Simulation summary

[DFT-r2SCAN] NaGeNbO5 (space group P21/c): conduction-band effective mass at 6° from the c axis = 1.2 m0, electron mass parallel to the b-axis = 1.4 m0, effective electron mass at 6° to the a* axis = 2.5 m0